Relaxed structures from a DFT study of Ca on Ga's site next to interstitial Li in Ga2O3 (C2/m); on the Ga site with 6 O at 1.94 to 2.07 Å

They can include metastable forms, forms that only their symmetry keeps from distorting, and reference structures, such as a clean host or a free molecule. Many lattices were held, and may come from another functional. Learned potentials proposed many of the starting structures, and made any amorphous part.

A supercell with the defect (135 Ga, 1 Li and 204 O atoms, charge -2), relaxed in r2SCAN:
340
Lattice="-8.9059 -7.5996 11.2798 -7.5171 13.6793 5.6388 -10.8679 -12.1593 -5.6454" pbc="T T T"
O -11.168 -10.639 -4.264
Ga -10.16 -9.114 -3.989
O -7.269 -7.607 -3.426
O -9.699 -9.123 -2.207
O -9.715 -6.084 -2.206
Ga -12.963 -12.161 -1.667
Ga -12.961 -9.122 -1.673
Ga -12.956 -6.082 -1.675
Ga -6.829 -4.561 -1.666
Ga -12.955 -3.041 -1.674
O -11.961 -10.642 -1.386
O -11.966 -7.603 -1.374
O -11.969 -4.562 -1.362
O -5.829 -3.044 -1.35
O -5.829 -6.077 -1.349
Ga -10.054 -7.598 -1.057
Ga -10.052 -4.561 -1.066
Ga -16.182 -3.04 -1.052
Ga -3.924 -3.041 -1.054
O -14.29 -12.157 -0.364
O -14.292 -9.113 -0.368
O -8.161 -7.6 -0.357
O -14.292 -6.077 -0.363
O -8.165 -4.559 -0.353
O -14.293 -3.039 -0.362
O -8.162 -1.52 -0.359
O -14.292 -0.004 -0.361
O -16.349 -10.637 0.341
O -10.218 -9.12 0.352
O -16.352 -7.596 0.354
O -10.218 -6.08 0.354
O -16.35 -4.559 0.352
O -10.219 -3.039 0.354
O -16.351 -1.522 0.351
O -4.092 -1.52 0.358
O -10.22 -0.001 0.35
O -16.352 1.507 0.354
Ga -14.454 -7.595 1.036
Ga -8.335 -6.077 1.038
Ga -14.458 -4.558 1.038
Ga -8.332 -3.042 1.042
Ga -14.46 -1.519 1.039
Ga -2.209 -1.519 1.045
Ga -8.334 -0.004 1.041
Ga -14.458 1.525 1.036
Ga -2.204 1.523 1.044
Ga -8.333 3.04 1.043
Ga -14.467 -13.677 1.052
Ga -14.466 -10.638 1.052
O -12.543 -10.636 1.353
O -12.542 -7.592 1.364
O -6.427 -6.076 1.382
O -12.551 -4.556 1.375
O -18.678 -3.041 1.368
O -6.424 -3.039 1.378
O -12.554 -1.52 1.372
O -18.683 -0.001 1.368
O -6.426 0 1.369
O -12.549 1.516 1.372
O -6.425 3.041 1.369
Ga -17.67 -10.639 1.701
Ga -11.556 -9.117 1.66
Ga -17.689 -7.615 1.671
Ga -11.55 -6.075 1.66
Ga -17.684 -4.567 1.662
Ga -5.424 -4.558 1.666
Ga -11.551 -3.037 1.658
Ga -17.683 -1.519 1.659
Ga -5.427 -1.518 1.665
Ga -11.554 -0.002 1.656
Ga -17.686 1.523 1.657
Ga -5.429 1.52 1.663
Ga -11.551 3.036 1.66
O -14.785 -12.158 2.192
O -14.775 -9.101 2.183
O -8.69 -7.599 2.201
O -14.811 -6.074 2.196
O -8.692 -4.561 2.205
O -14.818 -3.039 2.199
O -8.691 -1.522 2.202
O -14.818 0 2.197
O -2.562 0 2.202
O -8.69 1.519 2.199
O -14.811 3.037 2.2
O -2.576 3.038 2.202
O -8.689 4.562 2.2
O -17.217 -16.727 3.443
O -17.063 -13.773 3.385
O -17.064 -10.543 3.38
O -11.077 -9.121 3.434
O -17.216 -7.588 3.438
O -11.079 -6.079 3.434
O -17.214 -4.559 3.435
O -4.957 -4.556 3.441
O -11.084 -3.039 3.433
O -17.21 -1.519 3.433
O -4.952 -1.515 3.435
O -11.084 -0.001 3.43
O -17.211 1.519 3.431
O -4.955 1.519 3.433
O -11.08 3.036 3.434
O -4.96 4.558 3.44
O -11.078 6.077 3.436
O -4.962 7.598 3.439
Ga -14.426 -12.16 4
Ga -14.361 -9.129 3.97
Ga -8.221 -7.6 3.975
Ga -14.346 -6.085 3.974
Ga -20.477 -4.561 3.971
Ga -8.217 -4.559 3.979
Ga -14.343 -3.042 3.974
Ga -20.477 -1.519 3.971
Ga -8.217 -1.52 3.979
Ga -14.346 -0.002 3.971
Ga -8.219 1.519 3.978
Ga -14.344 3.042 3.971
Ga -8.219 4.559 3.977
Ga -14.338 6.082 3.975
Ga -8.219 7.599 3.973
O -19.491 -12.16 4.238
O -13.358 -10.648 4.242
O -19.482 -9.122 4.248
O -7.219 0.001 4.246
O -7.22 3.041 4.25
O -13.346 -7.602 4.252
O -19.485 -6.078 4.259
O -7.223 -6.081 4.264
O -13.346 -4.562 4.259
O -19.479 -3.04 4.254
O -7.219 -3.04 4.253
O -13.347 -1.521 4.261
O -19.476 -0.001 4.251
O -13.349 1.518 4.263
O -13.346 4.556 4.28
O -7.222 6.081 4.262
O -7.224 9.12 4.265
Li -17.533 -12.156 4.52
Ga -17.558 -15.127 4.577
Ga -11.464 -10.644 4.589
Ga -17.554 -9.19 4.573
Ga -11.447 -7.602 4.591
Ga -17.57 -6.094 4.596
Ga -11.439 -4.559 4.594
Ga -17.572 -3.042 4.594
Ga -5.315 -3.029 4.607
Ga -11.434 -1.518 4.595
Ga -17.57 0.001 4.592
Ga -5.316 0.003 4.609
Ga -11.438 1.516 4.594
Ga -17.572 3.041 4.59
Ga -5.314 3.032 4.607
Ga -11.439 4.559 4.591
Ga -5.315 6.074 4.6
Ga -11.44 7.6 4.586
O -15.654 -15.245 5.296
O -15.652 -9.073 5.295
O -9.554 -7.599 5.282
O -15.672 -6.059 5.282
O -21.811 -4.559 5.277
O -9.554 -4.562 5.28
O -15.678 -3.033 5.279
O -21.808 -1.524 5.271
O -9.555 -1.52 5.276
O -15.68 0.001 5.28
O -9.557 1.519 5.275
O -15.679 3.039 5.281
O -9.556 4.565 5.279
O -9.552 7.603 5.282
O -9.553 10.639 5.283
O -15.61 -12.158 5.382
O -17.736 -16.762 5.999
O -17.718 -13.818 6.042
O -17.717 -10.501 6.038
O -11.613 -9.119 5.993
O -17.732 -7.558 5.995
O -11.607 -6.078 5.992
O -5.485 -4.56 6
O -17.736 -4.549 5.991
O -11.61 -3.043 5.988
O -17.737 -1.519 5.991
O -5.48 -1.519 5.987
O -11.608 -0.001 5.988
O -17.737 1.519 5.993
O -11.611 3.042 5.991
O -11.61 6.083 5.996
O -11.606 9.121 5.999
Ga -15.887 -13.649 6.65
Ga -15.885 -10.665 6.649
Ga -21.958 -12.161 6.669
Ga -21.975 -9.126 6.675
Ga -9.725 -9.119 6.68
Ga -15.848 -7.614 6.677
Ga -21.974 -6.086 6.68
Ga -9.718 -6.077 6.686
Ga -15.848 -4.566 6.677
Ga -21.975 -3.047 6.675
Ga -9.714 -3.036 6.69
Ga -15.848 -1.52 6.68
Ga -9.704 -0.002 6.703
Ga -15.848 1.52 6.683
Ga -9.72 3.036 6.69
Ga -15.849 4.563 6.677
Ga -9.723 6.076 6.685
Ga -9.72 9.119 6.684
O -20.087 -15.206 7.03
O -20.065 -12.162 7.033
O -13.948 -10.628 7.038
O -20.087 -9.116 7.028
O -13.931 -7.584 7.017
O -20.07 -6.084 7.014
O -7.811 -6.071 7.011
O -13.937 -4.552 7.011
O -20.061 -3.05 6.998
O -7.816 -3.033 6.985
O -13.938 -1.515 7.01
O -20.062 -0.002 6.99
O -7.798 0 6.989
O -13.938 1.52 7.012
O -7.82 3.037 6.982
O -13.942 4.56 7.017
O -7.814 6.076 7.008
Ga -19.05 -13.687 7.273
Ga -12.972 -12.158 7.292
Ga -19.049 -10.637 7.268
Ga -12.955 -9.115 7.301
Ga -19.063 -7.61 7.286
Ga -12.938 -6.07 7.302
Ga -19.068 -4.568 7.298
Ga -6.818 -4.541 7.321
Ga -12.939 -3.034 7.298
Ga -19.079 -1.523 7.298
Ga -12.933 0.002 7.3
Ga -19.08 1.52 7.302
Ga -12.941 3.041 7.301
Ga -12.946 6.082 7.3
Ga -6.797 -1.516 7.35
O -22.35 -13.677 7.838
O -22.348 -10.645 7.838
O -22.347 -7.601 7.839
O -10.078 -7.601 7.842
O -16.199 -6.077 7.84
O -22.333 -4.567 7.836
O -10.088 -4.564 7.841
O -16.203 -3.04 7.838
O -22.293 -1.538 7.821
O -10.1 -1.529 7.835
O -16.204 -0.001 7.84
O -10.101 1.527 7.835
O -16.204 3.041 7.839
O -10.09 4.564 7.841
O -10.08 7.601 7.841
O -10.077 10.639 7.841
O -16.247 -12.158 7.871
O -16.174 -9.111 7.853
O -18.622 -10.639 9.071
O -24.734 -9.118 9.072
O -12.467 -9.114 9.077
O -18.605 -7.599 9.07
O -24.737 -6.077 9.077
O -12.469 -6.076 9.077
O -18.595 -4.559 9.073
O -12.481 -3.041 9.074
O -18.598 -1.518 9.071
O -12.479 0.001 9.076
O -18.59 1.519 9.072
O -12.481 3.043 9.076
O -12.478 6.083 9.076
Ga -15.725 -9.122 9.615
Ga -21.862 -7.598 9.61
Ga -9.608 -7.598 9.617
Ga -15.733 -6.083 9.611
Ga -21.866 -4.556 9.613
Ga -9.605 -4.551 9.616
Ga -15.735 -3.042 9.613
Ga -21.882 -1.515 9.609
Ga -9.583 -1.49 9.617
Ga -15.737 -0.001 9.617
Ga -9.581 1.489 9.615
Ga -15.741 3.039 9.616
Ga -9.602 4.55 9.615
O -20.872 -9.119 9.913
O -14.734 -7.597 9.919
O -20.866 -6.079 9.903
O -8.619 -6.08 9.908
O -14.739 -4.561 9.906
O -20.864 -3.039 9.892
O -8.617 -3.038 9.897
O -14.738 -1.521 9.905
O -20.878 0.005 9.882
O -14.74 1.52 9.905
O -14.743 4.559 9.905
Ga -18.956 -9.125 10.219
Ga -25.088 -7.595 10.231
Ga -12.831 -7.597 10.235
Ga -18.956 -6.082 10.226
Ga -12.83 -4.559 10.234
Ga -25.09 -4.541 10.239
Ga -18.965 -3.037 10.229
Ga -12.822 -1.52 10.236
Ga -18.985 0.003 10.23
Ga -12.823 1.52 10.236
Ga -12.831 4.561 10.234
Ga -12.834 7.604 10.239
O -10.942 -7.602 10.924
O -17.068 -6.081 10.919
O -23.192 -4.58 10.922
O -10.946 -4.565 10.923
O -17.071 -3.039 10.92
O -10.95 -1.532 10.927
O -17.075 0 10.921
O -10.949 1.531 10.925
O -17.075 3.039 10.922
O -10.945 4.567 10.921
O -13 -6.082 11.635
O -19.123 -4.563 11.631
O -13.005 -3.046 11.635
O -19.13 -1.521 11.633
O -12.999 0 11.633
O -19.134 1.519 11.633
O -13.004 3.045 11.635
O -13.001 6.081 11.636
Ga -23.371 -3.024 12.318
Ga -11.107 -3.037 12.322
Ga -17.241 -1.517 12.32
Ga -17.245 1.519 12.317
O -21.451 -3.051 12.655
O -15.33 -1.518 12.654
O -21.467 -0.008 12.679
O -15.331 1.52 12.655
O -15.331 4.566 12.654
Ga -14.332 -3.04 12.946
Ga -20.474 -1.519 12.941
Ga -14.327 0.001 12.94
Ga -14.335 3.044 12.941
Ga -14.333 6.089 12.947
O -17.595 0.001 13.48
O -17.593 3.039 13.479
O -19.987 1.52 14.709
Ga -17.128 3.039 15.253
O -16.13 4.557 15.545
